Calculated properties

Within PBEsol on HSE06 geometries, B on Ga's site next to a vacancy of Ga in zinc-blende GaAs (F-43m) (charge 0, spin 3/2, about Cs symmetry, nucleus: As with 3 Ga at 2.46 Å, 3.89 Å from the atom with the most spin, mean of 2 alike) (remark: the ground state is unsure; not a gapped ground state in this method; the isotropic part lacks core polarization; in a test radical the isotropic part was over 25% off the all-electron value) is found to have a Fermi contact hyperfine constant of ⁷⁵As of 113 MHz and a ⁷⁵As dipolar hyperfine coupling A_dip (A∥ = A_iso + 2A_dip) of 25.2 MHz.